Simulation summary

Within PET-MAD-S 1.6 (machine-learned potential), Ag5Cu in No. 47 is found to have an E_form of 0.06 eV per atom.

Within rev-vdW-DF2, Cs3Ag2I in No. 123 is found to have an E_form of -0.58 eV per atom.

Hf2MoPt in P4/mmm was studied in GGA-PBEsol, where its E_form equals -0.63 eV per atom.

Within SevenNet-l3i5 (machine-learned potential), Hf2ZrTiN4 in Pmmm is found to have an E_form of -1.74 eV per atom.

Within SOGGA11, ScPt2Si2 in C2/m is found to have an E_form of -1.01 eV per atom.

Ti2Nb2SeS in No. 74 was studied in vdW-DF-cx (remark: doubtful: it includes the strain energy of another functional's geometry), where its E_form equals -0.90 eV per atom.

Within PET-MAD-S 1.6 (machine-learned potential), chalcopyrite MgGeAs2 is found to have an E_form of -0.35 eV per atom.

Ta2VRh in No. 123 was studied in RPA@r2SCAN, where its E_form equals -0.29 eV per atom.

Pb5SSe2Te2 in No. 160 was studied in LDA (remark: doubtful: it includes the strain energy of another functional's geometry), where its E_form equals -0.47 eV per atom.

ZrGe2O6 in No. 162 was studied in WC, where its E_form equals -2.28 eV per atom.

Within WC, BaAl2Ge2O8 in P-3 (remark: doubtful: it includes the strain energy of another functional's geometry) is found to have an E_form of -2.45 eV per atom.

Within r²SCAN, NaGaTe2 in I4/mcm is found to have an E_form of -0.72 eV per atom.